DFT results

- orthorhombic ordered YSb0.2As0.8 (Immm, #71): r²SCAN heat of formation -1.73 eV per atom
- triclinic MoLuO4Br (P-1, #2), ε_[001] = +0.8%, uniaxial: DD-RSH-CAM+SOC theoretical bandgap energy 4.34 eV